First-principles data

- AgLa2NRu [#123]: r2SCAN bulk modulus B 102 GPa
- Ba3O6P [#8]: r2SCAN bulk modulus B 49 GPa